Computed values

formula, symmetry, case, theory, work function φ [eV]
(010)-oriented BaBiPt surface, #62, -, r2SCAN+rVV10, 3.06
(201)-oriented SiW surface, #198, -, r2SCAN, 4.58
(013)-oriented AuSc₂ surface, #62, -, PBEsol, 3.65
HfTe4, P4/mcc, (110) surface, r2SCAN, 4.54
(103)-oriented LaNiSb₂ surface, #129, ISPIN = 1, r2SCAN+rVV10, 3.98
CoTe, P63/mmc, (11-22) surface, r2SCAN+rVV10, 4.70
(123̄2)-oriented Ca₂CuPd₃ surface, #166, -, r2SCAN+rVV10, 3.46
(0001)-oriented C₂Nb₂V surface, #166, -, r2SCAN, 4.60
(110)-oriented L21 AlCrFe₂ surface, -, -, r2SCAN, 4.70
Mg2Pd2Ga, Immm, (013) surface, r2SCAN, 3.94
(105)-oriented HfN₂Ti₂ surface, #71, -, r2SCAN, 3.12
(100)-oriented Co₁₁SmTi surface, #44, -, r2SCAN, 4.00
(310)-oriented GaHf₄Ni surface, #124, -, r2SCAN, 3.87
(301)-oriented B₂Mo₃ surface, #127, -, r2SCAN, 4.50
(022̄1)-oriented Ag₆InLi₁₂ surface, #148, -, r2SCAN, 2.95
(101̄2)-oriented NbO₆Ti₂ surface, #162, -, r2SCAN, 4.36